DFT results

Co3 Pd1 Si4 (R3) | vdW-DF3-opt2 | average DOS within approximately ±0.2 eV of the Fermi level: 0.424 states/eV per atom
Al1 Mo1 N2 Ti2 (Imm2), pressurized to 8 GPa | hybrid DFT (HSE06) | average DOS within approximately ±0.2 eV of the Fermi level: 0.395 states/eV per atom
AlSc2Zr (P4/mmm) | DFT (PBEsol) | average DOS within approximately ±0.2 eV of the Fermi level: 0.926 states/eV per atom | average electron speed at the Fermi level: 2.851 10⁵ m/s | G_VRH: 45.65 GPa | VRH Young's modulus: 114.5 GPa | elastic stiffness coefficient c11: 128.4 GPa | elastic stiffness coefficient c12: 38.21 GPa
Cu1 Ga2 Pd2 Y1 (P3̄m1) | r2SCAN-L | average DOS within approximately ±0.2 eV of the Fermi level: 0.447 states/eV per atom
AuCuSb2 (Amm2) | DFT (PBEsol) | average DOS within approximately ±0.2 eV of the Fermi level: 0.331 states/eV per atom | average electron speed at the Fermi level: 7.812 10⁵ m/s | direction-averaged ωp: 5.560 eV | product of resistivity and electron mean free path, averaged over directions: 16.14 10⁻¹⁶ Ω m²
beta-WB | DFT (LDA) | average DOS within approximately ±0.2 eV of the Fermi level: 0.401 states/eV per atom | average electron speed at the Fermi level: 6.623 10⁵ m/s
Ta1 Ti1 W6 (Amm2) | r2SCAN+SOC | average DOS within approximately ±0.2 eV of the Fermi level: 0.623 states/eV per atom
Au1 Pr1 Si1 (P6₃mc) | HSEsol | average DOS within approximately ±0.2 eV of the Fermi level: 0.276 states/eV per atom | spin polarization P close to the Fermi level: 51.06 % | maximum spin magnetic moment on a single atom: 2.011 Bohr magnetons